Formula; Case; Theory; Shortest O–In bond length [Å]; Largest bonded O–In distance [Å]
bare (111) surface of cubic bixbyite In2O3; "surface O atom (bonded to 3 In; 0.5 Å below the surface's top heavy atom; one of 6 alike)"; r²SCAN+rVV10; 2.08; 2.14